Simulation summary

the study of a defect in DD-RSH-CAM (in r2SCAN+rVV10's lattice) predicts that S vacancy in Ba5OS4 in I4 has a DD-RSH-CAM depth of the defect's deepest level from the nearer band edge of 1.49 eV and a DD-RSH-CAM depth of the anion-vacancy donor level below the CBM of 0.39 eV. the study of a defect in DD-RSH-CAM (with r2SCAN's lattice and size correction) gives V_O in Tm2TiO5 in Pnma, #62 (remark: 4f levels left out) a DD-RSH-CAM depth of the defect's deepest level from the nearer band edge of 2.43 eV.